Computed values

HSE12s run on (11-20)-oriented Sc3Zn2Ga surface [P-3m1, no. 164], 9.3 Å thick finished: calculated band gap = 0.00 eV
rev-vdW-DF2 run on K2TaNbO6 [Imm2], Ba substituting for K, 1 in 8 finished: calculated widest DOS gap near the Fermi level E_F = 1.876 eV, calculated HOMO-LUMO energy gap ΔE_HL = 0.000 eV; vs lab value: undoped KTa0.5Nb0.5O3 (alloy): band gap 3.6 eV
HSE06 run on (10-11)-oriented YBiO3 surface [R-3, no. 148], 9.8 Å thick finished: ⟨d_NN⟩ = 2.120 Å, slab thickness between the outermost nuclei = 8.827 Å, minimum nearest-neighbour distance = 2.055 Å
PET-OMat-S (machine-learned potential) run on (001)-oriented CoCu3Sn6 surface [P2_1/c, no. 14], 18.2 Å thick finished: surface energy σ = 0.74 J/m^2